Calculated properties

We ran PBE on γ′-Fe<sub>4</sub>N (Pm-3m) and found that its E<sub>form</sub> is 0.0 eV per atom. In the lab, it shows a formation enthalpy of -10.7 kJ/mol (298 K).

We ran r²SCAN+rVV10 on MgHSCl (P6<sub>3</sub>mc) and found that its E<sub>form</sub> is -1.3 eV per atom.

When MnAuTe<sub>4</sub> (P2/m) is calculated with r2SCAN, the E<sub>form</sub> is -0.2 eV per atom.

When Fe<sub>2</sub>O<sub>3</sub> (C2) is calculated with PBE, the E<sub>form</sub> is -1.2 eV per atom. In the lab, Fe2O3 (R-3c) shows a formation enthalpy of -824.2 kJ/mol.

When NiTeSe (P3m1) is calculated with PBE, the E<sub>form</sub> is -0.2 eV per atom.

When Li<sub>2</sub>MnOTe (P4/mmm) is calculated with PBE, the E<sub>form</sub> is -1.2 eV per atom.

When Sr2Mg2Pd6Pt3Al6 (R-3m) is calculated with PBE, the E<sub>form</sub> is -0.8 eV per atom.

We ran r2SCAN on LuCu2Si2 (I4/mmm) and found that its E<sub>form</sub> is -0.6 eV per atom.

We ran r2SCAN on PbYCuS<sub>3</sub> (Pnma) and found that its E<sub>form</sub> is -1.3 eV per atom.

We ran r2SCAN on CaWO<sub>4</sub> (I4<sub>1</sub>/amd) and found that its E<sub>form</sub> is -2.8 eV per atom. As measured, CaWO4 (scheelite, I41/a) has a formation enthalpy of -1645.2 kJ/mol (298.15 K).

When Sc<sub>2</sub>TiVC<sub>4</sub> (Pmmn) (spin-paired calculation) is calculated with r2SCAN, the E<sub>form</sub> is -0.7 eV per atom.

We ran PBE0 on KNbF<sub>6</sub> (F-43m) and found that its E<sub>form</sub> is -3.3 eV per atom.